Simulation summary

crystal	space group	case	theory	remark	principal ¹¹B hyperfine coupling constant of smallest magnitude [MHz]	boron-11 HFC principal value (second largest in magnitude) [MHz]	principal ¹¹B hyperfine coupling constant with the largest absolute value [MHz]	core polarisation term of the ¹¹B isotropic HFCC [MHz]
BN	F-43m	C on B's site next to a vacancy of B, charge 0, spin 1, about Cs symmetry, nucleus: B with 4 N at 1.52 to 1.59 Å, 3.05 Å from the atom with the most spin, mean of 2 alike	HSE06	in a test radical the isotropic part was over 25% off the all-electron value	-4.46	-8.27	-9.04	0.67